| formula | symmetry | system | theory | remark | vacuum work function [eV] |
|---|---|---|---|---|---|
| Ba3Ge4 | #71 | (010) slab, thickness t = 10.0 Å | optB88-vdW | - | 3.11 |
| cobalt sulfarsenide | #31 | (010) slab, thickness t = 18.1 Å | HISS | doubtful: this k-mesh is coarse for a metal | 4.84 |
| Y2Pt | #62 | (001) slab, thickness t = 17.4 Å | HSE06 hybrid DFT | - | 2.73 |
| palladium(II) selenide | - | slab model of the (11-20) surface, thickness ≈ 11 Å, Te substituted for the outermost Se | HSE06 hybrid DFT | doubtful: this k-mesh is coarse for a metal | 4.99 |
| Sc2ZrN3 | #164 | (10-10) slab, thickness t = 13.8 Å | HSE12s | - | 3.98 |
| Sr3Zn2Sn4 | - | slab model of the (110) surface, roughly 9 angstroms thick, using the ordered phase's crystallographic axes, outermost tin atoms replaced by silicon | HSE06 hybrid DFT | - | 3.06 |
| PtNi2Cu5 | #139 | (100) slab, thickness t = 7.2 Å | HSE06 hybrid DFT | - | 4.72 |
| La3Pt3Ni | Imm2 | (100) surface, 4.0 Å film | DFT (PBEsol) | - | 2.85 |